Computed values

formula, symmetry, functional, mean distance from the Sr site to its 6 nearest neighbours [Å]
SrCaV₂O₇, C2, HSE06 hybrid DFT, 2.526
Sr₄PbSeI₂, P2/m, r2SCAN meta-GGA, 3.398